Computed values

Calculations on the Σ9 (552)/(-1-12) asymmetric tilt boundary with [1-10] rotation axis in bcc Ta with GGA-PBEsol (remark: the same calculation in r2SCAN missed its lab check; may depend on the cell's size) yield a grain boundary energy of 1.402 J/m².
With RPBE, we obtain for [1-210] symmetric tilt grain boundary with (10-15) boundary plane in hcp Ti (remark: the same calculation in r2SCAN missed its lab check) a grain boundary energy of 0.833 J/m².